Calculated properties

isolated slab with 6 metal-atom layers built from bulk ferroelectric Pca21 HfO₂ in the (001) orientation, c as the polar axis, per 1×2 cell of area 52 Å²: 2 Lu replacing Hf in the innermost layers, 1 O missing, negative surface decorated with 2 H⁺ and positive surface with as many OH⁻ / r2SCAN on r2SCAN+rVV10 geometries (remark: not checked against measurements) / solution energy (taking up bixbyite Lu2O3 and giving off monoclinic HfO2): -0.136 eV per Lu